CaS2 (#15) / r2SCAN meta-GGA / volume 22 Å³ per atom
Hf2ZnN (#166), +2.4% biaxial strain in the (0001) plane / DFT (PBEsol) / volume 16 Å³ per atom
RhPt5 (#12) / optPBE-vdW / volume 16 Å³ per atom
GaB4P4Sb (I-4) / PET-OMat-S (machine-learned potential) / volume 14 Å³ per atom
Al4AsO3 (#139) / SevenNet-0 (machine-learned potential) / volume 13 Å³ per atom
Sr4GeS5 (#79), at 2 GPa / r2SCAN+rVV10 / volume 25 Å³ per atom
Cu3Te2 (#99) / optB88-vdW / volume 21 Å³ per atom
Ca2AuO2Cl (R-3m) / PET-MAD-S 1.6 (machine-learned potential) / volume 19 Å³ per atom
Cr2GaC (#160) / DFT (PBEsol) / volume 11 Å³ per atom
MoRh3Al2 (#123) / DFT-LDA / volume 13 Å³ per atom
PtSbSe (#31) / DFT (PBEsol) / volume 22 Å³ per atom
La2SeSHF (P3m1), 1 + 1 superlattice / SevenNet-l3i5 (machine-learned potential) / volume 20 Å³ per atom
Co4ZrTaSi4 (Cmmm) / SCAN / volume 13 Å³ per atom
CsInBr3 (#44), -1.5% biaxial strain in the (001) plane / DFT (PBEsol) / volume 42 Å³ per atom
TiRh2 (Cmmm), +1% biaxial strain in the (001) plane / DFT (PBEsol) / volume 14 Å³ per atom
NOF (#19), at 1.5 GPa / rVV10 / volume 12 Å³ per atom
TiHfN2 (#166) / r2SCAN+SOC / volume 11 Å³ per atom
LaZrPt2Ge2 (P-3m1) / DFT (PBEsol) / volume 20 Å³ per atom
HfZrMoN2 (#160) / DFT-LDA / volume 13 Å³ per atom
IrCu8 (I4/mmm) / DFT-LDA / volume 11 Å³ per atom
MgO2 (#205), +3% uniaxial strain along [001] / AM05 / volume 10 Å³ per atom
Hg2Zn2Se3S (#5) / PET-OMAD-S (machine-learned potential) / volume 24 Å³ per atom
CaPt2P4 (I4/mmm) / DFT (PBEsol) / volume 19 Å³ per atom
InAl2B2N5 (#44), +3% uniaxial strain along [001] / HSE06 hybrid DFT / volume 9 Å³ per atom